Formula & Case & Method & Remark & Result \\
\hline
TiN (100), bare & reaction Mo(CO)6 → Mo(CO)5* + CO* at a full inhibitor layer of butanethiol (bound by BuSH → C4H9S* + ½ H2; 5.6 per nm²), 1.78 nm² supercell & optB88-vdW//r2SCAN+rVV10 & not checked against measurements; from a constrained structure, not a true saddle; the reference layer relaxed to a lower form & energy of the transition state with respect to the separated reactants 4.73 eV; inhibitor-induced shift in transition-state energy (inhibited minus uninhibited surface, each at its best site) 5.55 eV \\
bare amorphous Al2O3 & reaction [C6H5N]H* + Ru(EtCp)2 → [C6H5N]Ru(EtCp)* + EtCpH (Ru(EtCp)2 = bis(ethylcyclopentadienyl)ruthenium) at a full inhibitor layer of aniline (bound by aniline → C6H6N* + H*; 2.7 per nm²), less one molecule per cell,, 1.11 nm² cell & rev-vdW-DF2//r2SCAN+rVV10 & not checked against measurements; one patch of a glass that a learned potential made & energy of the transition state with respect to the separated reactants 2.51 eV; reaction energy before product desorption, relative to the separated reactants 1.22 eV; net reaction energy with reactants and products at infinite separation 1.88 eV \\
amorphous SiO$_{2}$ with 4.1 OH/nm² & reaction O-H* + HfCl4 → O-HfCl3* + HCl at a full inhibitor layer of phenylphosphonic acid (bound by PhPO3H2 + OH* → PC6H6O3* + H2O; 3.4 per nm²), less one molecule per cell,, 1.45 nm² supercell & HSE06-D3(BJ)//r2SCAN+rVV10 & not checked against measurements; one patch of a glass that a learned potential made; the slab has a lower form & energy of the transition state with respect to the separated reactants -0.34 eV; transition-state energy relative to the adsorbed state 1.68 eV; inhibitor-induced shift in transition-state energy (inhibited minus uninhibited surface, each at its best site) 0.40 eV; reaction energy before product desorption, relative to the separated reactants -0.39 eV; net reaction energy with reactants and products at infinite separation -0.68 eV \\
clean Ru(0001) surface & reaction Hf(NMe2)4 → Hf(NMe2)3* + NMe2* (Hf(NMe2)4 = tetrakis(dimethylamido)hafnium) at a full inhibitor layer of pentanenitrile (bound by BuCN → C5H8N* + ½ H2; 2.5 per nm²), 1.57 nm² supercell & optB88-vdW//r2SCAN+rVV10 & not checked against measurements; an unconfirmed saddle; the inhibitors move aside, over an unknown barrier & energy of the transition state with respect to the separated reactants 0.50 eV; transition-state energy relative to the adsorbed state 1.50 eV; inhibitor-induced shift in transition-state energy (inhibited minus uninhibited surface, each at its best site) 3.06 eV \\
monoclinic HfO$_{2}$(001) (aminated, bridging NH$_{2}$: 3.8 nm⁻², bridging OH: 3.8 nm⁻²) & reaction N-H* + RuO4 → N-RuO3(OH)* (with one of the surface's N pulled off it and onto the Ru in the product's settled form), 1.06 nm² supercell & r2SCAN+rVV10 & this method missed its lab check on barriers; the slab has a lower form & energy of the transition state with respect to the separated reactants 0.61 eV \\
W(110), with half a layer of O in threefold hollows (2×1) & reaction MoCl5 → MoCl4* + Cl* at a full inhibitor layer of butanethiol (bound by BuSH → C4H9S* + ½ H2; 5.3 per nm²), 1.70 nm² cell & rev-vdW-DF2//r2SCAN+rVV10 & not checked against measurements; a higher saddle may lie on the way; an inhibitor lifts off the surface, over an unknown barrier; an unconfirmed saddle; includes a rearrangement of the surface; the inhibitors move aside, over an unknown barrier & energy of the transition state with respect to the separated reactants 1.15 eV \\
clean Cu(111) surface & reaction Hf(NMe2)4 → C8H23HfN4* + H* (by C-H scission; Hf(NMe2)4 = tetrakis(dimethylamido)hafnium) at a full inhibitor layer of 1,3-diisopropylimidazol-2-ylidene (bound by IiPr → IiPr*; 1.3 per nm²), 1.48 nm² supercell & rev-vdW-DF2//r2SCAN+rVV10 & not checked against measurements & energy of the transition state with respect to the separated reactants 0.73 eV; transition-state energy relative to the adsorbed state 1.46 eV; reaction energy before product desorption, relative to the separated reactants 0.57 eV \\
native oxide of Co metal (wurtzite CoO(0001) model, 5.7 bridging OH groups per nm²) & reaction [C4H9O3P]* + HfCl4 → Cl* + [C4H9O3P]HfCl3* at a full inhibitor layer of butylphosphonic acid (bound by BuPO3H2 → PC4H10O3* + H*; 2.8 per nm²), less one molecule per cell,, 1.40 nm² supercell & r2SCAN+rVV10 & not checked against measurements; from a constrained structure, not a true saddle & energy of the transition state with respect to the separated reactants -2.09 eV; transition-state energy relative to the adsorbed state 0.99 eV \\